crystal  space group  system  theory  remark  result
zinc-blende InP  F-43m  Rh on In's site, net spin 0 μB at charge +2 and 1 μB at charge +1  HSE  such values missed their lab check  relaxation energy in charge state +2, from the equilibrium geometry of charge state +1 0.18 eV; mean number of phonons emitted (Huang–Rhys factor) on relaxing in charge state +2 from the charge +1 geometry 12; ħΩ (charge +2, +2/+1 configuration coordinate) 14 meV; relaxation energy in charge state +1, from the equilibrium geometry of charge state +2 0.20 eV; mean number of phonons emitted (Huang–Rhys factor) on relaxing in charge state +1 from the charge +2 geometry 12; ħΩ (charge +1, +2/+1 configuration coordinate) 15 meV
tetragonal SrTiO3  I4/mcm  Ti vacancy defect (VTi), net spin moment: 1 μB for charge -3, 0 μB for charge -4  HSE  one charge is never the lowest (negative U); depends on the cell's size; may include a distortion of the host itself; from an extrapolated curve; such values missed their lab check  relaxation energy in charge state -3, from the equilibrium geometry of charge state -4 1.48 eV; mean number of phonons emitted (Huang–Rhys factor) on relaxing in charge state -3 from the charge -4 geometry 42
wurtzite ZnO  P6_3mc  S–vacancy complex (SO–VO), overall spin moment 0 μB when the defect charge is +2, 1 μB when it is +1, metastable arrangement when it is +1  HSE  one charge is never the lowest (negative U); such values missed their lab check  relaxation energy in charge state +2, from the equilibrium geometry of charge state +1 1.26 eV; mean number of phonons emitted (Huang–Rhys factor) on relaxing in charge state +2 from the charge +1 geometry 80; ħΩ (charge +2, +2/+1 configuration coordinate) 14 meV; ħΩ (charge +1, +2/+1 configuration coordinate) 15 meV; spectral width of the emission at T = 0 K (h⁺ capture, initial q = +1) 0.40 eV
α-Al2O3  R-3c  Te replacing O (TeO), net spin moment: 0 μB for charge +4, 1 μB for charge +3  HSE  it has rearranged away from the named sites; one charge is never the lowest (negative U); an unsure charge correction; such values missed their lab check  relaxation energy in charge state +4, from the equilibrium geometry of charge state +3 1.54 eV; mean number of phonons emitted (Huang–Rhys factor) on relaxing in charge state +4 from the charge +3 geometry 37; ħΩ (charge +4, +4/+3 configuration coordinate) 34 meV; relaxation energy in charge state +3, from the equilibrium geometry of charge state +4 1.60 eV; mean number of phonons emitted (Huang–Rhys factor) on relaxing in charge state +3 from the charge +4 geometry 39; ħΩ (charge +3, +4/+3 configuration coordinate) 34 meV
Ge-I  -  C–C complex (CGe–CGe), net spin moment: 0 μB for charge 0, 1 μB for charge -1  HISS  a lower electronic state was found; the pair isn't bound at some charges; such values missed their lab check  relaxation energy in charge state 0, from the equilibrium geometry of charge state -1 0.71 eV
α-quartz SiO2  P3221  Sn on Si's site next to interstitial H, net spin 1 μB at charge 0 and 0 μB at charge -1  r²SCAN  it has rearranged away from the named sites; such values missed their lab check  relaxation energy in charge state 0, from the equilibrium geometry of charge state -1 1.38 eV; mean number of phonons emitted (Huang–Rhys factor) on relaxing in charge state 0 from the charge -1 geometry 45; ħΩ (charge 0, 0/-1 configuration coordinate) 25 meV; relaxation energy in charge state -1, from the equilibrium geometry of charge state 0 1.76 eV; mean number of phonons emitted (Huang–Rhys factor) on relaxing in charge state -1 from the charge 0 geometry 57; ħΩ (charge -1, 0/-1 configuration coordinate) 26 meV
hexagonal GaN  -  F–Mn complex (FN–MnGa), net spin moment: 4 μB for charge +2, 5 μB for charge +1  HISS  such values missed their lab check  relaxation energy in charge state +2, from the equilibrium geometry of charge state +1 0.74 eV; mean number of phonons emitted (Huang–Rhys factor) on relaxing in charge state +2 from the charge +1 geometry 15; ħΩ (charge +2, +2/+1 configuration coordinate) 45 meV; relaxation energy in charge state +1, from the equilibrium geometry of charge state +2 0.88 eV; mean number of phonons emitted (Huang–Rhys factor) on relaxing in charge state +1 from the charge +2 geometry 18; ħΩ (charge +1, +2/+1 configuration coordinate) 46 meV
HfZrO4  Pc  Cr on Hf's site, net spin 2 μB at charge 0 and 3 μB at charge -1  HISS  such values missed their lab check  relaxation energy in charge state 0, from the equilibrium geometry of charge state -1 1.26 eV; mean number of phonons emitted (Huang–Rhys factor) on relaxing in charge state 0 from the charge -1 geometry 27; ħΩ (charge 0, 0/-1 configuration coordinate) 42 meV; relaxation energy in charge state -1, from the equilibrium geometry of charge state 0 1.49 eV; mean number of phonons emitted (Huang–Rhys factor) on relaxing in charge state -1 from the charge 0 geometry 36; ħΩ (charge -1, 0/-1 configuration coordinate) 37 meV
monoclinic HfO2  P2_1/c  S–vacancy complex (SO–VO), first O site 3-coordinate by Hf, mean 2.08 Å, second O site 3-coordinate by Hf, mean 2.08 Å, spin-only moments 0 μB (charge +2) and 1 μB (charge +1), charge +1 in a higher-lying local minimum  HSE  it has rearranged away from the named sites; such values missed their lab check  relaxation energy in charge state +2, from the equilibrium geometry of charge state +1 1.19 eV; mean number of phonons emitted (Huang–Rhys factor) on relaxing in charge state +2 from the charge +1 geometry 46; ħΩ (charge +2, +2/+1 configuration coordinate) 21 meV; relaxation energy in charge state +1, from the equilibrium geometry of charge state +2 0.96 eV; mean number of phonons emitted (Huang–Rhys factor) on relaxing in charge state +1 from the charge +2 geometry 37; ħΩ (charge +1, +2/+1 configuration coordinate) 20 meV
bixbyite In2O3  Ia-3  N–vacancy complex (NO–VO), overall spin moment 0 μB when the defect charge is +3, 1 μB when it is +2, metastable arrangement when it is +2  HISS  one charge is never the lowest (negative U); the pair isn't bound at some charges; such values missed their lab check  relaxation energy in charge state +3, from the equilibrium geometry of charge state +2 0.75 eV; mean number of phonons emitted (Huang–Rhys factor) on relaxing in charge state +3 from the charge +2 geometry 25; ħΩ (charge +3, +3/+2 configuration coordinate) 24 meV; ħΩ (charge +2, +3/+2 configuration coordinate) 19 meV
β-Si3N4  -  O–H complex (O_N–H_i), N site type: 3 × Si at mean 1.74 Å, spin polarization 0 μB at q = -2 and 1 μB at q = -3, metastable minimum used for q = -2  HSE  it has rearranged away from the named sites; one charge is never the lowest (negative U); the pair isn't bound at some charges; such values missed their lab check  relaxation energy in charge state -2, from the equilibrium geometry of charge state -3 1.28 eV; mean number of phonons emitted (Huang–Rhys factor) on relaxing in charge state -2 from the charge -3 geometry 27; ħΩ (charge -2, -2/-3 configuration coordinate) 42 meV; ħΩ (charge -3, -2/-3 configuration coordinate) 40 meV; spectral width of the emission at T = 0 K (h⁺ capture, initial q = -3) 0.58 eV
rutile TiO2  -  Mg replacing Ti (MgTi), overall spin moment 0 μB when the defect charge is 0, 1 μB when it is -1, metastable arrangement when it is -1  DD-r2SCAN  the same atoms are lower as another defect; one charge is never the lowest (negative U); depends on the cell's size; from an extrapolated curve; such values missed their lab check  relaxation energy in charge state -1, from the equilibrium geometry of charge state 0 0.81 eV; mean number of phonons emitted (Huang–Rhys factor) on relaxing in charge state -1 from the charge 0 geometry 17
α-BeO  -  Be vacancy defect (VBe), net spin moment: 2 μB for charge 0, 1 μB for charge -1  r²SCAN  such values missed their lab check  relaxation energy in charge state 0, from the equilibrium geometry of charge state -1 0.61 eV; mean number of phonons emitted (Huang–Rhys factor) on relaxing in charge state 0 from the charge -1 geometry 5.4; ħΩ (charge 0, 0/-1 configuration coordinate) 90 meV; relaxation energy in charge state -1, from the equilibrium geometry of charge state 0 0.66 eV; mean number of phonons emitted (Huang–Rhys factor) on relaxing in charge state -1 from the charge 0 geometry 5.7; ħΩ (charge -1, 0/-1 configuration coordinate) 98 meV
monoclinic InGaZnO4  P2/m  Hf–F complex (Hf_In–F_i), ordered cation arrangement, at the In site with 6 O nearest neighbours, mean distance 2.19 Å, net magnetization 0 μB in charge state +2 and 1 μB in charge state +1  HSE  the same atoms are lower as another defect; from an extrapolated curve; such values missed their lab check  relaxation energy in charge state +2, from the equilibrium geometry of charge state +1 2.05 eV; mean number of phonons emitted (Huang–Rhys factor) on relaxing in charge state +2 from the charge +1 geometry 43; relaxation energy in charge state +1, from the equilibrium geometry of charge state +2 3.95 eV; mean number of phonons emitted (Huang–Rhys factor) on relaxing in charge state +1 from the charge +2 geometry 120
wurtzite AlN  -  Pd replacing Al (PdAl), net spin moment: 2 μB for charge -1, 1 μB for charge -2  r²SCAN  such values missed their lab check  relaxation energy in charge state -1, from the equilibrium geometry of charge state -2 0.67 eV; mean number of phonons emitted (Huang–Rhys factor) on relaxing in charge state -1 from the charge -2 geometry 16; ħΩ (charge -1, -1/-2 configuration coordinate) 34 meV; relaxation energy in charge state -2, from the equilibrium geometry of charge state -1 0.60 eV; mean number of phonons emitted (Huang–Rhys factor) on relaxing in charge state -2 from the charge -1 geometry 15; ħΩ (charge -2, -1/-2 configuration coordinate) 29 meV
rutile SnO2  -  rhenium atom occupying a tin lattice site, M_tot = 0 μ_B at q = +3, M_tot = 1 μ_B at q = +2  HSE  such values missed their lab check  relaxation energy in charge state +3, from the equilibrium geometry of charge state +2 0.88 eV; mean number of phonons emitted (Huang–Rhys factor) on relaxing in charge state +3 from the charge +2 geometry 22; ħΩ (charge +3, +3/+2 configuration coordinate) 32 meV; relaxation energy in charge state +2, from the equilibrium geometry of charge state +3 0.92 eV; mean number of phonons emitted (Huang–Rhys factor) on relaxing in charge state +2 from the charge +3 geometry 23; ħΩ (charge +2, +3/+2 configuration coordinate) 33 meV
zinc-blende GaAs  F-43m  interstitial W (W_i), net spin moment: 2 μB for charge +2, 1 μB for charge +1  HSE  such values missed their lab check  relaxation energy in charge state +2, from the equilibrium geometry of charge state +1 0.17 eV; mean number of phonons emitted (Huang–Rhys factor) on relaxing in charge state +2 from the charge +1 geometry 14; ħΩ (charge +2, +2/+1 configuration coordinate) 12 meV; relaxation energy in charge state +1, from the equilibrium geometry of charge state +2 0.18 eV; mean number of phonons emitted (Huang–Rhys factor) on relaxing in charge state +1 from the charge +2 geometry 13; ħΩ (charge +1, +2/+1 configuration coordinate) 13 meV
C  Fd-3m  Rh on C's site, net spin 1 μB at charge 0 and 0 μB at charge -1  DD-r2SCAN  the spin is unsure; such values missed their lab check  relaxation energy in charge state 0, from the equilibrium geometry of charge state -1 0.35 eV; mean number of phonons emitted (Huang–Rhys factor) on relaxing in charge state 0 from the charge -1 geometry 13; ħΩ (charge 0, 0/-1 configuration coordinate) 28 meV; relaxation energy in charge state -1, from the equilibrium geometry of charge state 0 0.26 eV; mean number of phonons emitted (Huang–Rhys factor) on relaxing in charge state -1 from the charge 0 geometry 7.6; ħΩ (charge -1, 0/-1 configuration coordinate) 34 meV
m-ZrO2  -  C replacing O (CO), O site surrounded by 3 Zr atoms averaging 2.09 Å away, m_tot(q = +3) = 1 μB, m_tot(q = +2) = 2 μB  HSE  it has rearranged away from the named sites; one charge is never the lowest (negative U); the spin is unsure; from an extrapolated curve; such values missed their lab check  relaxation energy in charge state +2, from the equilibrium geometry of charge state +3 3.44 eV
β-Ga2O3  -  N–vacancy complex (NO–VO), O sites with 4 Ga ligands, mean bond length 2.01 Å, and 3 Ga ligands, mean bond length 1.87 Å, net spin moment 0 μB when the charge is +3 and 1 μB when it is +2  r²SCAN  the pair isn't bound at some charges; one charge would lose its carrier to a band; from an extrapolated curve; such values missed their lab check  relaxation energy in charge state +3, from the equilibrium geometry of charge state +2 1.58 eV; mean number of phonons emitted (Huang–Rhys factor) on relaxing in charge state +3 from the charge +2 geometry 23; relaxation energy in charge state +2, from the equilibrium geometry of charge state +3 3.41 eV; mean number of phonons emitted (Huang–Rhys factor) on relaxing in charge state +2 from the charge +3 geometry 96
CaF2  Fm-3m  vacancy of F, net spin 0 μB at charge +1 and 1 μB at charge 0  DD-r2SCAN  such values missed their lab check  relaxation energy in charge state +1, from the equilibrium geometry of charge state 0 2.03 eV; mean number of phonons emitted (Huang–Rhys factor) on relaxing in charge state +1 from the charge 0 geometry 58; ħΩ (charge +1, +1/0 configuration coordinate) 30 meV; relaxation energy in charge state 0, from the equilibrium geometry of charge state +1 2.09 eV; mean number of phonons emitted (Huang–Rhys factor) on relaxing in charge state 0 from the charge +1 geometry 55; ħΩ (charge 0, +1/0 configuration coordinate) 34 meV
rhombohedral perovskite LaAlO3  -  bismuth atom occupying an aluminum lattice site, M_tot = 0 μ_B at q = +2, M_tot = 1 μ_B at q = +1  HSE  one charge is never the lowest (negative U); such values missed their lab check  relaxation energy in charge state +2, from the equilibrium geometry of charge state +1 1.28 eV; mean number of phonons emitted (Huang–Rhys factor) on relaxing in charge state +2 from the charge +1 geometry 19; ħΩ (charge +2, +2/+1 configuration coordinate) 63 meV; relaxation energy in charge state +1, from the equilibrium geometry of charge state +2 1.42 eV; mean number of phonons emitted (Huang–Rhys factor) on relaxing in charge state +1 from the charge +2 geometry 22; ħΩ (charge +1, +2/+1 configuration coordinate) 62 meV
2H-WSe2  P63/mmc  vacancy of W, net spin 2 μB at charge 0 and 3 μB at charge -1, in a metastable form at charge 0  HISS  the spin is unsure; such values missed their lab check  relaxation energy in charge state 0, from the equilibrium geometry of charge state -1 0.09 eV; mean number of phonons emitted (Huang–Rhys factor) on relaxing in charge state 0 from the charge -1 geometry 8.1; ħΩ (charge 0, 0/-1 configuration coordinate) 11 meV; relaxation energy in charge state -1, from the equilibrium geometry of charge state 0 0.08 eV; mean number of phonons emitted (Huang–Rhys factor) on relaxing in charge state -1 from the charge 0 geometry 7.1; ħΩ (charge -1, 0/-1 configuration coordinate) 11 meV
tetragonal HfSiO4  I4_1/amd  Ni replacing Hf (NiHf), net spin moment: 3 μB for charge -1, 2 μB for charge -2  HISS  such values missed their lab check  relaxation energy in charge state -1, from the equilibrium geometry of charge state -2 0.93 eV; mean number of phonons emitted (Huang–Rhys factor) on relaxing in charge state -1 from the charge -2 geometry 16; ħΩ (charge -1, -1/-2 configuration coordinate) 49 meV; relaxation energy in charge state -2, from the equilibrium geometry of charge state -1 0.95 eV; mean number of phonons emitted (Huang–Rhys factor) on relaxing in charge state -2 from the charge -1 geometry 17; ħΩ (charge -2, -1/-2 configuration coordinate) 48 meV
4H-SiC  -  Sc–vacancy complex (ScSi–VSi), Si_h–Si_k site pair, M(q = -2) = 3 μ_B, M(q = -3) = 2 μ_B  HSE  the same atoms are lower as another defect; the spin is unsure; the pair isn't bound at some charges; such values missed their lab check  relaxation energy in charge state -2, from the equilibrium geometry of charge state -3 0.36 eV; mean number of phonons emitted (Huang–Rhys factor) on relaxing in charge state -2 from the charge -3 geometry 9.5; ħΩ (charge -2, -2/-3 configuration coordinate) 31 meV; relaxation energy in charge state -3, from the equilibrium geometry of charge state -2 0.41 eV; mean number of phonons emitted (Huang–Rhys factor) on relaxing in charge state -3 from the charge -2 geometry 11; ħΩ (charge -3, -2/-3 configuration coordinate) 32 meV
rutile GeO2  -  Mo replacing Ge (MoGe), net spin moment: 0 μB for charge +2, 1 μB for charge +1  HSE  such values missed their lab check  relaxation energy in charge state +2, from the equilibrium geometry of charge state +1 0.86 eV; mean number of phonons emitted (Huang–Rhys factor) on relaxing in charge state +2 from the charge +1 geometry 19; ħΩ (charge +2, +2/+1 configuration coordinate) 34 meV; relaxation energy in charge state +1, from the equilibrium geometry of charge state +2 1.05 eV; mean number of phonons emitted (Huang–Rhys factor) on relaxing in charge state +1 from the charge +2 geometry 24; ħΩ (charge +1, +2/+1 configuration coordinate) 36 meV
hexagonal La2O3  P-3m1  Bi replacing La (BiLa), net spin moment: 1 μB for charge -1, 0 μB for charge -2  DD-r2SCAN  one charge is never the lowest (negative U); the same atoms are lower as another defect; such values missed their lab check  relaxation energy in charge state -1, from the equilibrium geometry of charge state -2 1.17 eV; mean number of phonons emitted (Huang–Rhys factor) on relaxing in charge state -1 from the charge -2 geometry 53; ħΩ (charge -1, -1/-2 configuration coordinate) 18 meV; relaxation energy in charge state -2, from the equilibrium geometry of charge state -1 1.26 eV; mean number of phonons emitted (Huang–Rhys factor) on relaxing in charge state -2 from the charge -1 geometry 48; ħΩ (charge -2, -1/-2 configuration coordinate) 22 meV
cubic Sc2O3  Ia-3  Mg replacing Sc (MgSc), Sc site surrounded by 6 O atoms averaging 2.12 Å away, m_tot(q = +1) = 2 μB, m_tot(q = 0) = 1 μB  DD-r2SCAN  the same atoms are lower as another defect; from an extrapolated curve; such values missed their lab check  relaxation energy in charge state +1, from the equilibrium geometry of charge state 0 1.21 eV; mean number of phonons emitted (Huang–Rhys factor) on relaxing in charge state +1 from the charge 0 geometry 25
diamond cubic Si  Fd-3m  interstitial N next to interstitial O, net spin 0 μB at charge +1 and 1 μB at charge 0  r²SCAN  one charge is never the lowest (negative U); from an extrapolated curve; such values missed their lab check  relaxation energy in charge state 0, from the equilibrium geometry of charge state +1 0.27 eV
zinc-blende SiGe  F-43m  vacancy–O complex (Vac_Ge–O_i), chemically ordered alloy, total spin moment of 0 μ_B in the 0 charge state and 1 μ_B in the -1 charge state, with the -1 state in a metastable geometry  HISS  such values missed their lab check  relaxation energy in charge state 0, from the equilibrium geometry of charge state -1 0.17 eV; mean number of phonons emitted (Huang–Rhys factor) on relaxing in charge state 0 from the charge -1 geometry 14; ħΩ (charge 0, 0/-1 configuration coordinate) 12 meV; relaxation energy in charge state -1, from the equilibrium geometry of charge state 0 0.20 eV; mean number of phonons emitted (Huang–Rhys factor) on relaxing in charge state -1 from the charge 0 geometry 15; ħΩ (charge -1, 0/-1 configuration coordinate) 13 meV
BN  F-43m  vacancy of N, net spin 1 μB at charge 0 and 0 μB at charge -1  r²SCAN  a lower electronic state was found; such values missed their lab check  relaxation energy in charge state 0, from the equilibrium geometry of charge state -1 1.75 eV; mean number of phonons emitted (Huang–Rhys factor) on relaxing in charge state 0 from the charge -1 geometry 23; ħΩ (charge 0, 0/-1 configuration coordinate) 71 meV; relaxation energy in charge state -1, from the equilibrium geometry of charge state 0 1.30 eV; mean number of phonons emitted (Huang–Rhys factor) on relaxing in charge state -1 from the charge 0 geometry 17; ħΩ (charge -1, 0/-1 configuration coordinate) 70 meV